Computed values

| formula | space group | system | method | remark | substitution energy [eV] |
|---|---|---|---|---|---|
| Ni4AlGe | Pmc2_1 | thallium substitutional on aluminum (TlAl), on 1 of 4 sublattice sites | HSE06 | - | 2.82 |
| Mg3Cd2Zn3O8 | Cm | sulfur substitutional on oxygen (SO) (site 4 of 8), on 1 of 16 sublattice sites | r2SCAN | - | 3.24 |
| Cu3V2O8 | P21/c | W substituting for V, 1 in 4 | r2SCAN+rVV10 | not the ground state; doubtful: it includes the strain energy of another functional's geometry | 0.90 |
| GeS2 | I-42d | titanium substitutional on germanium (TiGe), on 1 of 10 sublattice sites | PBEsol | - | -1.96 |
| La3GaO | Pm-3m | boron substitutional on oxygen (BO), on 1 of 8 sublattice sites | r2SCAN | doubtful | 6.94 |
| Sr3RhN3 | P6_3/m | indium substitutional on rhodium (InRh), on 1 of 4 sublattice sites | PBEsol | - | 0.65 |
| Cd2ZnTe3 | Cc | I substituting for Te (site 2 of 3), 1 in 18 | MS1 | doubtful: it includes the strain energy of another functional's geometry | 0.95 |
| PtBiSe | P213 | W substituting for Bi, 1 in 8 | PBEsol | - | 2.84 |
| Ti5Ge3 | P6_3/mcm | niobium substitutional on titanium (NbTi) (8-fold site), on 1 of 20 sublattice sites | PET-MAD-S 1.6 (machine-learned potential) | - | 0.31 |
| RbSb2Se4 | P-1 | sulfur substitutional on selenium (SSe) (site 3 of 4), on 1 of 24 sublattice sites | r2SCAN | - | -0.10 |
| Pt5InBi | P4/mmm | antimony substitutional on bismuth (SbBi), on 1 of 4 sublattice sites | r2SCAN | - | -0.90 |
| Hf4SiC2 | P2_1/m | germanium substitutional on carbon (GeC), on 1 of 8 sublattice sites | HSE06 | - | 2.42 |
| MoRu4Al3 | I4/mmm | iridium substitutional on ruthenium (IrRu), on 1 of 16 sublattice sites | HSE06 | - | -0.68 |
| Co5Ni2Ge4 | P3m1 | platinum substitutional on cobalt (PtCo) (next to 7 Co, 6 Ge and 1 Ni), on 1 of 15 sublattice sites | MACE-MPA-0 (machine-learned potential) | - | -0.19 |
| In2Al4As3Sb3 | P1 | sulfur substitutional on arsenic (SAs) (next to 3 Al and 1 In), on 1 of 6 sublattice sites | LDA | doubtful: it includes the strain energy of another functional's geometry | 0.00 |
| V2CrMn | P4/mmm | molybdenum substitutional on manganese (Mo(Mn)), on 1 of 8 sublattice sites | PET-OMat-S (machine-learned potential) | - | 0.73 |
| HfTiSe3Te | P21/m | Nb substituting for Ti, 1 in 4 | r2SCAN+D3(BJ) | - | 1.21 |
| NiAg7 | Fm-3m | cadmium substitutional on silver (CdAg) (next to 12 Ag), on 1 of 28 sublattice sites | r2SCAN+rVV10 | - | -0.19 |
| FeSi-type PdGa | - | tin substitutional on gallium (SnGa), on 1 of 16 sublattice sites | PBEsol | - | 0.36 |
| MgZn6Te7 | R3m | Al substituting for Zn (site 5 of 6), 1 in 18 | r2SCAN | doubtful | 1.39 |
| ZrNbW4 | F-43m | hafnium substitutional on tungsten (HfW), on 1 of 16 sublattice sites | SCAN | doubtful: it includes the strain energy of another functional's geometry | 0.19 |
| Rb2CuBr3 | Pnma | sulfur substitutional on bromine (SBr) (site 1 of 3), on 1 of 24 sublattice sites | r2SCAN | - | 1.98 |
| GeSb2Te4 | R-3m | I substituting for Te (next to 3 Ge and 3 Te), 1 in 16 | revTPSS | doubtful: it includes the strain energy of another functional's geometry | -0.30 |
| Ta2NbSi3C6 | P3m1 | germanium substitutional on carbon (GeC) (site 6 of 6), on 1 of 24 sublattice sites | PBEsol | - | 2.68 |